Simulation summary

[r2SCAN+rVV10] LiAlP2Se6 (C2): formation energy = -0.60 eV per atom
[r2SCAN+rVV10] Pb4Se5Sr (Immm): formation energy = -1.01 eV per atom
[DFT-r2SCAN] P2SrZn2 (I4/mmm): formation energy = -0.75 eV per atom
[DFT-r2SCAN] Co2ZnZr (Fm-3m): formation energy = -0.23 eV per atom
[r2SCAN+rVV10] Sr3AsCl3 (Pm-3m): formation energy = -2.39 eV per atom
[DFT-r2SCAN] AuPt2Zn5 (I4/mmm): formation energy = -0.36 eV per atom
[DFT-r2SCAN] AcKO4Sn (I4mm): formation energy = -2.51 eV per atom
[r2SCAN+rVV10] Sr2RhGa (R3m): formation energy = -0.49 eV per atom